| Formula | Case | Method | Remark | Result |
|---|---|---|---|---|
| gaseous MnMe(CO)4⁺ | quartet, cation of: tetracarbonyl(methyl)manganese | B2GP-PLYP-D3(BJ)//ωB97X-D3(BJ) | a ground state's spin is unsure | electronic spin-state splitting E_doublet − E_quartet -0.15 eV; quartet-to-sextet electronic energy change 0.01 eV |
| aqueous [Zn(C5H7O2)(OH)(H2O)3] | octahedral, singlet, ligand bound by 2 carbonyl O; ligand, in any protonation state: acetylacetonate | B3LYP-D4/C-PCM with 12 explicit outer waters | - | mean bond length from Zn to the ligand's carbonyl O 2.078 Å; average Zn–O(hydroxide) bond length 2.021 angstrom; average Zn–OH₂ bond length 2.220 angstrom; number of hydrogen bonds accepted from the solute by outer-shell water molecules 6; total number of HBs accepted from the outer solvating waters 6 |
| a-SiO2 (4.1 OH/nm²) | reaction O-H* + HfCp(OMe)3 → O-Hf(C5H5)(OMe)2* + MeOH (HfCp(OMe)3 = (cyclopentadienyl)trimethoxohafnium) at a full inhibitor layer of acetic acid (bound by AcOH + OH* → C2H3O2* + H2O; 3.4 per nm²), less one molecule per cell,, simulation cell cross-section 1.45 nm² | rev-vdW-DF2//r2SCAN+rVV10 | not checked against measurements; one patch of a glass that a learned potential made; the slab has a lower form | energy of the transition state with respect to the separated reactants -0.47 eV; energy barrier with respect to the adsorbed state 0.42 eV; transition-state energy difference between the inhibited and uninhibited surfaces (inhibited − uninhibited, each at its best site) 0.52 eV; E(adsorbed products) − E(separated reactants) -1.06 eV; energy of the separated products relative to the separated reactants -0.61 eV |
| wurtzite AlN co-doped with Mg (16.7% of cation sites) and Hf (16.7% of cation sites) | (0001)-oriented film at +2% biaxial strain, single Al32Mg8Hf8N48 special quasirandom structure, monodomain | DFT-PBEsol | not checked against measurements | elastic stiffness coefficient c11 (Voigt notation) 275 GPa; elastic stiffness coefficient c12 (Voigt notation) 124 GPa; elastic stiffness coefficient c13 (Voigt notation) 120 GPa; elastic stiffness coefficient c33 (Voigt notation) 155 GPa; elastic stiffness coefficient c44 (Voigt notation) 105 GPa |
| Mo(CO)6 on H-precovered Co(0001) at one monolayer, H in fcc hollows | intact molecule, surface coverage 1.19 nm^-2 | r2SCAN+rVV10 | - | min. nonbonded d(O···Co), O in adsorbate, Co in surface 3.47 angstrom |
| α-germanium | nearest-neighbor As_Ge–C_Ge pair, at the measured lattice, charge -1, atom: Ge with 1 C at 1.95 Å and 3 Ge at 2.44 to 2.51 Å, 1.9 Å from the defect | DFT (r2SCAN) | - | ground-state partial charge on germanium from Bader analysis 0.45 e; defect-induced change in the Bader charge on germanium 0.45 e |
| N solute at the fcc Rh Σ3 (112)[1-10] STGB | boundary loaded with 1.41 solute atoms per nm² | RPBE | the same calculation in r2SCAN missed its lab check | segregation energy at the most stable site, relative to the most stable site in bulk Rh (negative = bound) -0.65 eV |
| symmetric (302)[010] tilt boundary of a rutile TiO2 bicrystal | - | DFT (r2SCAN) | not checked against measurements; may depend on the cell's size; a lower structure may exist; the boundary is a wide layer | work of separation of the interface 1.50 J/m^2 |
| O(2×1)/Mo(110) with threefold-hollow adsorption at θ_O = 0.5 | surface Mo atom (bonded to O and 10 Mo, and to O of the adsorbate; 1.1 Å below the adsorbate-free surface's top heavy atom) beside reacted HCOOH (split into CHO2 (on Mo) and H (on O)), at a coverage of 0.89/nm² | r2SCAN+rVV10 | other products may be lower | bond length d(Mo-O) 2.07 angstrom; smallest bond length d(Mo–Mo) 2.62 angstrom; longest Mo–Mo bond length 3.28 angstrom; Mo–O(ads) bond length 2.18 angstrom |
| a-InGaZnO4 model prepared by cooling at 270 K/ps | O atom (bonded to 1 In, 1 Ga and 1 Zn; to 2 In and 1 Ga without the defect; 2.52 Å from the defect) at an O vacancy (charge +2; the missing O was bonded to 1 In and 3 Zn; nearest metals Zn at 1.9 Å, Zn at 2.1 Å, In at 2.6 Å, Zn at 2.9 Å and Ga at 3.3 Å) | LAK on r2SCAN geometries | such values missed their lab check; a learned potential made the glass; includes a lasting rearrangement of the glass; the sign means little, as η is near 1 | ¹⁷O NMR quadrupolar coupling parameter C_Q 4.83 MHz |
| BCl3 on Cl-terminated Si0.5Ge0.5(100)-(2×1), with one Cl per dimer atom | intact molecule, surface coverage 0.82 nm^-2 | HSE06-D3//r2SCAN+rVV10 | not checked against measurements; one random arrangement of the alloy | E_slab+ads − E_slab − E_ads,free -0.31 eV |
| sphalerite-structure AlN:Er (16.7 at.% of cations) | unstressed, disorder represented by a single Al40Er8N48 quasirandom cell | r2SCAN+rVV10 | not checked against measurements | relative energy with respect to the wurtzite phase 78.6 meV per formula unit |